Simulation summary

1. NaSbI4 (P2/c): diffusion Monte Carlo on cohesion (with LDA's fixed nodes) DMC atomization energy per atom 2.24 eV per atom
2. YI2Cl (C2/m): diffusion Monte Carlo on cohesion (with LDA's fixed nodes) DMC atomization energy per atom 4.07 eV per atom
3. LiRb2Cl3 (Cmcm): diffusion Monte Carlo on cohesion (with LDA's fixed nodes) DMC atomization energy per atom 3.46 eV per atom
4. Ba2ZnTeO6 (Fm-3m): diffusion Monte Carlo on cohesion (with LDA's fixed nodes) DMC atomization energy per atom 4.36 eV per atom